tetragonal Cr2B, (101) surface, Cr-terminated, with B beneath
functional: r2SCAN
surface energy γ: 3.67 J/m^2

SrAu5 (space group P6/mmm), (11-21) surface, ending in half a plane of Au over SrAu4
functional: r2SCAN
surface energy γ: 0.82 J/m^2

SnGaCuS4 (space group I-4, tetragonal), (110) surface, terminated by half a layer of GaS2, with CuSnS2 beneath, from the bulk band edges
functional: HSE06
ionization potential (IP): 6.56 eV

HfZrO4 (space group Pc), Ga on Hf's site next to Ti on Hf's site, an ordered alloy
functional: PBE0
remark: the host may rearrange around Ga_Hf–Ti_Hf(+1); the host may rearrange around Ga_Hf–Ti_Hf(+2)
charge-state transition level (+1/+2) referenced to the VBM: 0.78 eV